DFT results

Calculations on an ordered monolayer of the amine C10H6F17N (R-NH2 → RNH2*, R = 1H,1H,2H,2H-perfluorodecyl) on clean monoclinic HfO2(-111) with rev-vdW-DF2 (remark: not checked against measurements; a small difference, which magnifies errors) yield a ΔE per added molecule (2.29 → 3.44 molecules/nm², ΔE < 0 favorable) of -1.3 eV.

With r2SCAN+rVV10, we obtain for an inhibitor layer of p-toluidine (bound by toluidine → C7H8N* + ½ H2) on clean Cu(111) (1.48 nm² cell) (remark: this method missed its lab check on layers' densities and losses) a reaction energy per added molecule from 4 to 4.7 per nm² of 0.11 eV.

Calculations on an ordered monolayer of the thiol C11H25NS (R-SH → RS* + H*, R = 11-aminoundecyl, H* on a surface anion) on α-Al2O3 (surface orientation (0001), no adsorbates) with BEEF-vdW on rev-vdW-DF2 geometries (remark: not checked against measurements; a small difference, which magnifies errors) yield a ΔE per added molecule (2.56 → 3.41 molecules/nm², ΔE < 0 favorable) of -2.0 eV and a ΔE per added molecule (3.41 → 5.11 molecules/nm², ΔE < 0 favorable) of -1.5 eV.

Calculations on an inhibitor layer of N,N-dimethylaniline (bound by PhNMe2 → C8H10N* + ½ H2) on bare TiN(100) (1.78 nm² cell) with optB88-vdW//r2SCAN+rVV10 (remark: r2SCAN+rVV10 missed its lab check on layers' densities and losses; its electronic state is in doubt) yield a reaction energy per added molecule from 0 to 0.6 per nm² of -0.55 eV, a reaction energy per added molecule from 0.6 to 1.1 per nm² of -0.82 eV, a reaction energy per added molecule from 1.1 to 1.7 per nm² of -0.91 eV, a reaction energy per added molecule from 1.7 to 2.2 per nm² of -1.12 eV and a reaction energy per added molecule from 2.2 to 2.8 per nm² of 1.19 eV.